Computed values

Crystal; Symmetry; Theory; Result
HfNi2Zr3; Fmm2; r2SCAN; "permittivity at 633 nm (ε1) -9.1; permittivity at 633 nm (ε2) 24"
F2O4Rb5Ru; Amm2; r²SCAN shifted to the HSE06 gap; "calculated onset above band gap 0.91 eV; onset of direct absorption at 10 per μm 3.19 eV; direct absorption at 589 nm 0.00 per μm; efficiency of an ideal solar cell 0.5 μm thick by direct absorption 4.5 %"